Computed values

Q: What does r2SCAN give for monoclinic Mg3Au4Zr2 (C2/m, no. 12) (with the lattice vectors of Zr2Au4Zn3)?
A: The density of states within about 0.2 eV of the Fermi level is 0.506 states/eV per atom.

Task: estimate the optB86b-vdW result for Hf2ReMn3 (R-3m).
Answer: density of states within about 0.2 eV of the Fermi level 0.840 states/eV per atom, spin polarisation near the Fermi level 28.30 % and largest spin moment on one atom 1.182 μB

Q: What does PBEsol+SOC give for Co3Cu3Sn2 (Pmmm)?
A: The density of states within about 0.2 eV of the Fermi level is 0.948 states/eV per atom, the largest spin moment on one atom is 0.771 μB and the largest orbital moment on one atom, in size is 0.071 μB.

Task: estimate the PBEsol result for Mo2Co5Ni (Amm2).
Answer: density of states within about 0.2 eV of the Fermi level 0.890 states/eV per atom, spin polarisation near the Fermi level -15.49 % and largest spin moment on one atom 0.234 μB